First-principles data

solid Mo(C5H4tBu)2Cl2, molecular crystal, space group P21 / PBE0-D4//rev-vdW-DF2 (remark: the same calculation in rev-vdW-DF2 missed its lab check on differences between like compounds; melting and decomposition are ignored; this method overstates metal-organics' vapor pressures, on average over tenfold) / log₁₀(P_sat/Pa) at 25 °C: -7.8 / log₁₀(P_sat/Pa) at 225 °C: 2.1 / log₁₀(P_sat/Pa) at 275 °C: 3.4 / log₁₀(P_sat/Pa) at 325 °C: 4.5 / T_subl at p_sat = 1 Torr: 500 K
4H-SiC, substitutional Ca impurity at the Si site (Ca(Si)), 4H polytype, quasi-cubic (k) Si site, charge -2, no free-carrier scattering, 1e20 defects/cm³, 300 K, relaxation-time approximation / HSE06 (partly with r2SCAN force constants) + T-matrix and Boltzmann transport (remark: the same calculation in r2SCAN missed its lab check on dopants that give free carriers; the defect's scattering is probably a little low; from a small supercell, whose images affect the defect strongly) / phonon frequency f_50 at 50% of the accumulated κph: 2.6 THz / MFP below which phonons contribute 50% of the lattice thermal conductivity: 1600 nm
TiN(111), with a full layer of O in the places of the next N, and H on one O in three, surface O atom (bonded to H, and to C of the adsorbate; donating an H bond to O; 2.0 Å above the adsorbate-free surface's top heavy atom) beside reacted butanal (turned into C4H9O2 (with OH from the slab, on Ti)), coverage 1.08 per nm² / r2SCAN on r2SCAN+rVV10 geometries (remark: an idealized termination; other products may be lower; the hole is probably overscreened in this small cell) / Bader charge of O with the core hole (hole charge included): -0.74 e
amorphous InGaZnO_x (In/Ga/Zn molar ratio 3/1/2), In atom (bonded to 6 O at 2.08 to 2.29 Å), defect-free, quenched sample 4 / r2SCAN with semicore states (remark: such values missed their lab check, which had only other elements; a learned potential made the glass) / ¹¹⁵In nuclear quadrupole coupling constant (C_Q): 199 MHz
amorphous InGaZnO_x (In/Ga/Zn molar ratio 2/1/1), O atom (bonded to 2 In and 1 Ga; 2.95 Å from the defect) at interstitial H (charge -1; as H on metal; nearest metals Zn at 1.6 Å, In at 1.8 Å, In at 3.2 Å, In at 3.4 Å and Ga at 3.5 Å) / r2SCAN meta-GGA (remark: such values missed their lab check; a learned potential made the glass; usually not the lowest form at this charge; includes a lasting rearrangement of the glass) / ¹⁷O quadrupolar coupling constant C_Q: 5.74 MHz / electric field gradient asymmetry parameter: 0.64
otherwise adsorbate-free GaAs(110) surface, reaction C2H5* → H* + C2H4(g) (β-hydride elimination; the group's β H atom goes to a surface As atom that is bonded to its site) at two bonded surface atoms (Ga-C2H5 and bare As), 1.35 nm² cell / r2SCAN+rVV10 (remark: not checked against measurements) / net reaction energy to the desorbed, separated products: 1.53 eV / energy change of reaction up to the adsorbed products: 1.00 eV / product desorption energy: 0.53 eV
180-degree domain wall on (11-20) in R3c-phase LiTaO3, the Y wall, at +1% biaxial strain across the polar axis / LDA on r2SCAN+rVV10 geometries (remark: not checked against measurements) / wall energy: 59 mJ/m² / domain-wall migration barrier per unit area: 21.3 mJ/m²
InGaZnO4 in the amorphous state, Zn atom (with a share of the trapped electrons; neighbours O at 1.99, 2.00 and 2.18 Å; nearest metal Ga at 2.51 Å; 1.81 Å from the defect) at an O vacancy (charge 0; the missing O was bonded to 1 In, 1 Ga and 2 Zn; nearest metals Ga at 1.7 Å, Zn at 1.8 Å, Zn at 2.3 Å, In at 2.4 Å and Zn at 3.2 Å) / LAK on r2SCAN geometries (remark: such values missed their lab check; a learned potential made the glass; the sign means little, as η is near 1) / ⁶⁷Zn quadrupole coupling C_Q (eQV_zz/h): 18.3 MHz / electric field gradient asymmetry parameter: 0.84
amorphous SiO2 with 4.1 OH per nm², reaction [C8H17O3P]H* + RuO4 → [C8H17O3P]ORuO2(OH)* at a full inhibitor layer of octylphosphonic acid (bound by OctPO3H2 + OH* → PC8H18O3* + H2O; 4.1 per nm²), less one molecule per cell,, 1.45 nm² cell / r2SCAN+rVV10 (remark: not checked against measurements; one patch of a glass that a learned potential made; the reference layer relaxed to a lower form; the slab has a lower form) / reaction energy before product desorption, relative to the separated reactants: -1.13 eV
intermediate in the aqueous cleavage of the Si-Si bond of Si(SiH3)(PH2)(OH)-SiH3 (a cluster model of silicon with phosphorus) by HF, 3 further explicit waters, etchant at 1 mol/L, associative path; at this point: adduct / B3LYP-D4/C-PCM / Si–Si(leaving group) distance: 2.356 Å / length of the new Si-F bond: 1.797 Å / entering group–reaction centre–leaving group bond angle: 92 °
decomposition of adsorbed CHCC to adsorbed CH and adsorbed C2 on the Ru(0001) surface / rev-vdW-DF2 (remark: not checked against measurements) / reaction energy with each species adsorbed separately: -0.22 eV
MoO2Cl2* → MoOCl2* + O* on the Mo/N-terminated β-Mo2N(001) surface / harmonic transition-state theory on rev-vdW-DF2 (remark: this method missed its lab check on barriers; it probably has a faster way to split) / log10 of the forward rate constant in s⁻¹ at 200 °C: -4.2 / log10 of the forward rate constant in s⁻¹ at 300 °C: -1.1 / log10 of the forward rate constant in s⁻¹ at 400 °C: 1.1 / lg(k_rev/s⁻¹) at 300 °C, site-normalised, unit coverages: 7.7 / common logarithm of the reaction probability per molecule striking the surface from the gas at 300 °C: 0.0
pristine RuAl (110) facet, N atom (bonded to O, and to Ru of the surface) of intact adsorbed NO, coverage 1.00 per nm² / PBEsol ΔSCF on r2SCAN+rVV10 geometries (remark: not checked against measurements; at best metastable, as a reacted form is lower) / N 1s BE shift from N with 3 bonded H neighbors in NH3 vapor (WF of the adsorbate-free surface added): -0.28 eV
amorphous InGaZnO_x (In/Ga/Zn molar ratio 3/1/1), Ga atom (bonded to 4 O; 3.87 Å from the defect) at interstitial H (charge -1; as H on metal; nearest metals In at 1.8 Å, In at 2.2 Å, Ga at 2.9 Å, In at 3.0 Å and Zn at 3.7 Å) / r2SCAN meta-GGA (remark: such values missed their lab check; a learned potential made the glass; usually not the lowest form at this charge; includes a lasting rearrangement of the glass) / ⁷¹Ga quadrupole coupling constant (C_Q): -18.1 MHz / electric field gradient asymmetry parameter: 0.53
amorphous InGaZnO_x (In/Ga/Zn molar ratio 1/3/6), O atom (neighbours Ga at 1.82 Å (which has 3 O), Zn at 1.88 Å (3 O), Zn at 1.94 Å (4 O); 3.16 Å from the defect) at an O vacancy holding one H (charge 0; as H on metal; the missing O was bonded to 1 Ga and 3 Zn; nearest metals Ga at 1.8 Å, Zn at 1.9 Å, Zn at 2.4 Å, Zn at 2.7 Å and Ga at 2.9 Å) / HSE06 on r2SCAN geometries (remark: a learned potential made the glass; it may ionize in a larger cell; this form is never the stable one in HSE06) / integrated s spin density within the atom's PAW sphere: 0.009 electrons / on-site p spin magnetisation within the PAW radius: 0.068 electrons
gaseous tetramethoxozirconium (Zr(OMe)4), C atom (bonded to 3 H and O; one of 4 alike), isolated molecule / HSE06 ΔSCF on r2SCAN+rVV10 geometries (remark: its lab check passed, but lacked some of these elements) / binding energy Eb of the carbon 1s level with respect to the vacuum level on a scale anchored to one measured peak: 291.94 eV / C 1s core-level shift with respect to C bound to 4 H atoms in gaseous CH4: 1.10 eV
shandite-type Ni3Sn2S2 in R-3m, r2SCAN structure / r2SCAN + Boltzmann transport with a constant mean free path (remark: not checked against measurements) / orbital MR (B ⊥ I, Bλ = 100 T nm, three-axis average): 2.0 % / orbital MR (B ⊥ I, Bλ = 1000 T nm, three-axis average): 50 % / orbital LMR at B × MFP = 100 T nm (mean of three axes): 1.6 % / orbital LMR at B × MFP = 1000 T nm (mean of three axes): 25 %
F-43m GaAs containing 6.9×10²⁰ cm⁻³ of Si_Ga defects (3.12% of Ga sites), periodic array of neutral dopants, at the undoped r2SCAN lattice, no spin-orbit coupling / LAK on r2SCAN geometries (remark: the same calculation in HSE06 missed its lab check) / theoretical dopant-induced band-gap change ΔEg between host-derived band edges: -0.082 eV
Si3N4, Si knock-on, β-Si3N4 structure, bonded to 4 N, 182-atom cell at 0 K, kicked along [-0.9 -0.1 1 -0.09], 56° from pointing at a bonded neighbour, on a line that passes 1.3 Å from the N atom 3.0 Å ahead / r2SCAN molecular dynamics (remark: not checked against measurements; the damage is inferred, as a replacement chain ran right across the periodic cell) / TDE for any surviving defect: 77.5 eV / minimum recoil energy to create a vacancy–interstitial pair of either the recoiling atom or another atom: 77.5 eV
step NH3* + Cl* → NH2* + HCl* on the Al-terminated γ-TiAl(110) surface / optB88-vdW//rev-vdW-DF2 (remark: the same calculation in rev-vdW-DF2 missed its lab check; a lower minimum lies just before the saddle) / E_act vs. separately adsorbed reactants: 1.43 eV
reaction Rh(CH2CHCH2)3(g) + 51/4 O2(g) → Rh(s) + 9 CO2(g) + 15/2 H2O(g) / r2SCAN+rVV10//rev-vdW-DF2 (remark: this method missed its lab check, putting depositions too far uphill) / electronic energy change of the reaction, ΔE: -53.91 eV / reaction free energy at 200 °C with each gas at 1 bar: -55.12 eV / reaction free energy at 300 °C with each gas at 1 bar: -55.45 eV / reaction free energy at 400 °C with each gas at 1 bar: -55.78 eV
single Mn_ad on Si(111) with all top-layer Si atoms singly H-terminated / HSE06//r2SCAN+rVV10 (remark: the same calculation in r2SCAN+rVV10 missed its lab check on barriers; the adatom is metastable, as it's lower once it enters or rearranges the surface; the program warned about an electronic state) / adatom migration barrier for hopping in the most favorable direction: 0.046 eV
2-butyne adsorbed on hydroxylated α-Al2O3(0001), with 15.3 bridging OH per nm², coverage 0.73 per nm², intact / ωB97M-V//r2SCAN+rVV10 (remark: not checked against measurements) / Ead (negative values indicate attraction to the surface): -0.57 eV
gas-phase dissociation Si(NH2)(NMe2)3 → Si(NMe2)3 + NH2 / PBE0-D3(BJ)//ωB97X-D3(BJ) (remark: not checked against measurements) / bond strength (BDE, 0 K): 4.53 eV
gas-phase reaction Si(nPr)Cl3 + HF → Si(nPr)FCl2 + HCl / PBE0-D3(BJ) (remark: not checked against measurements; the barrier from the reactants' complex may be much higher) / one-step enthalpic barrier at 298 K, measured from the isolated reactants: 110.9 kJ/mol / entropy of the transition state relative to the separated reactants at 298 K and 1 bar, single step: -146 J/(mol K)
the aqueous equilibrium [VOF3(H2O)2] ⇌ [VOF3(OH)(H2O)]⁻ + H⁺ / LC-ωPBE-D3(BJ)/SMD//B3LYP-D4 with no outer waters and a literature proton hydration energy (remark: the same calculation in ωB97M-V/SMD missed its lab check; the method's mean absolute error on like measurements is 4.1 log units) / −log Ka at 25 °C: 2.0
4-atom Ru nanocluster on ML h-BN, unreacted with the surface / r2SCAN+rVV10 (remark: this method missed its lab check) / energy of the heaped or upright form less the flat-lying form: -0.40 eV
H_i in a-In-Ga-Zn-O (In:Ga:Zn = 2:1:3), mean over samples / HSE06 + transition-state theory with r2SCAN prefactors (remark: a learned potential made the glass; the activation energy is too high, to judge by measurements) / log D (base 10, D in cm²/s) at 100 °C with EF pinned at the CBM and trapping in the -1 charge state: -18.8 / log D (base 10, D in cm²/s) at 200 °C with EF pinned at the CBM and trapping in the -1 charge state: -15.1 / log D (base 10, D in cm²/s) at 300 °C with EF pinned at the CBM and trapping in the -1 charge state: -12.7 / log D (base 10, D in cm²/s) at 400 °C with EF pinned at the CBM and trapping in the -1 charge state: -11.0
CHCCC* on Mo(110) / rev-vdW-DF2 (remark: this method missed its lab check) / E_form using CH4 gas and H2 gas as references: 3.58 eV
surface decomposition of CH3* to CH2* + H* on the Si termination of tetragonal-phase MoSi2(112) / r2SCAN+rVV10//rev-vdW-DF2 (remark: the same calculation in rev-vdW-DF2 missed its lab check; the surface itself rearranges) / activation barrier relative to the adsorbed reactant: 1.53 eV
clean Cu(111) surface, reaction SiMe2(C2H4CF3)(NMe2) → SiMe2(C2H4CF3)* + NMe2* (SiMe2(C2H4CF3)(NMe2) = (dimethylamino)dimethyl(3,3,3-trifluoropropyl)silane), 0.88 nm² cell / r2SCAN+rVV10 (remark: crowded by its periodic images) / dTS(Si–N) of the bond cleaved in the reaction: 2.42 Å / lower limit of the transition-state imaginary frequency: 149 cm⁻¹
cyclo[CH(SiH3)CHCHCHCH] adsorbed on Co/Si-terminated CoSi(100) / detailed balance with unit sticking on r2SCAN+rVV10//rev-vdW-DF2 (remark: the same calculation in rev-vdW-DF2 missed its lab check on binding energies; some starts fell apart, so it may be short-lived; the slab's lower magnetic state isn't used) / log10 of the thermal desorption rate constant k_des in s⁻¹ at 200 °C: -6.9 / log10 of the thermal desorption rate constant k_des in s⁻¹ at 300 °C: -2.5 / log10 of the thermal desorption rate constant k_des in s⁻¹ at 400 °C: 0.6